{"formula": "amorphous Al2O3 film surface with an areal OH density of 7.2/nm²", "case": "reaction O-H* + Ru(EtCp)(dmpd) → O-Ru(dmpd)* + EtCpH (Ru(EtCp)(dmpd) = (2,4-dimethylpentadienyl)(ethylcyclopentadienyl)ruthenium), 1.11 nm² surface unit cell", "xc": "r2SCAN+rVV10", "remark": "not checked against measurements; one patch of a glass that a learned potential made; the slab has a lower form", "ΔE_rxn (separated reactants → adsorbed products) [eV]": 0.23, "reaction energy including product desorption, relative to the separated reactants [eV]": 1.53, "energy cost of desorbing the volatile by-product [eV]": 1.31}
{"formula": "thiophene adsorbed on TiN(111), with a full layer of O in the places of the next N", "case": "coverage 1.08 × 10¹⁴ cm⁻², molecular state", "xc": "r2SCAN+rVV10", "remark": "an idealized termination", "q_ads (Bader, net) [e]": 0.06, "change in work function on adsorption (ΔΦ) [eV]": -0.15}